First-principles data

Within HSE06, TiRhAs (space group Pnma) is found to have a calculated electronic band gap of 0.00 eV.
Within r²SCAN, MgIr2Sn (space group Fm-3m) is found to have an interband contribution to ε2 at 0.5 eV of 31, an interband contribution to ε2 at 0.75 eV of 33, an interband contribution to ε2 at 1 eV of 29, an interband contribution to ε2 at 1.25 eV of 24, an interband contribution to ε2 at 1.5 eV of 20 and an interband contribution to ε2 at 2 eV of 16.
Within r²SCAN, double perovskite Sr2ScTaO6 (space group P2_1/c, no. 14) is found to have a mh at 3° to [100] of 3.3 m0, a hole effective mass at 3° from the normal to the ab plane of 3.7 m0 and a hole mass along the b-axis of 3.8 m0.
CaPtBi2 (space group P4/nmm) was studied in r²SCAN+rVV10, where its real part of the relative permittivity at 633 nm equals -14 and its imaginary part of the dielectric constant at a wavelength of 633 nm equals 11.
Au8In3 (space group C2/m, no. 12) was studied in r²SCAN (remark: metallic, and in good metals electrons carry most of the heat), where its ratio of bulk to shear moduli (K/G) equals 10.2, its longitudinal elastic wave velocity (vl) equals 2.74 km/s, its shear wave velocity equals 0.80 km/s, its mean sound velocity vm equals 0.92 km/s, its ΘD equals 103 K and its minimum lattice thermal conductivity κ_min equals 0.35 W/mK.
Within r²SCAN, UNp4S10 (space group I4/m, no. 87) is found to have an effective density of states for holes at T = 300 K of 8.2e+20 cm^-3, a VB1–VB2 splitting in the spin channel of the VBM of 0.00 eV and an absolute VBM↑–VBM↓ separation of 0.74 eV.
Within r²SCAN, CrFeNi3 (space group C2/m, no. 12) is found to have a magnetic moment of 0.00 μB per atom.
Within r²SCAN+rVV10, TlMgSbTe3 (space group P2_1/m, no. 11) is found to have a per-atom electron population of the occupied Te(5s) states of 1.8, a Te 5s-band center vs. VBM (occupied states) of -10.64 eV, a per-atom electron population of the occupied Te(5p) states of 4.6 and a Te 5p-band center vs. VBM (occupied states) of -2.04 eV.
Within r²SCAN+rVV10, CrNb2Se6 (space group P-1, no. 2) is found to have a partial DOS of Cr 3d states at EF per eV and Cr atom of 0.055, a partial DOS of Nb 4d states at EF per eV and Nb atom of 0.48 and a partial DOS of Se 4p states at EF per eV and Se atom of 0.080.
C12H8FN3 (space group P-1, no. 2) was studied in r²SCAN+rVV10, where its stiffness matrix element C24 equals -1.2 GPa, its stiffness matrix element C25 equals -1.0 GPa, its stiffness matrix element C26 equals -0.8 GPa, its stiffness matrix element C34 equals 2.3 GPa, its stiffness matrix element C35 equals -4.5 GPa and its stiffness matrix element C36 equals -0.4 GPa.
Pb2Bi2Te4S (space group P-3m1) was studied in r²SCAN+rVV10, where its modulus of rigidity equals 21.1 GPa, its Young's modulus of elasticity equals 52.7 GPa, its negative ratio of transverse to axial strain equals 0.25, its crystallographic density Dx equals 7.73 g cm⁻³, its B equals 33.7 GPa and its universal anisotropic index equals 1.6.
Ca2CuF6 (space group Cmce, no. 64) was studied in r²SCAN, where its compression modulus equals 86 GPa.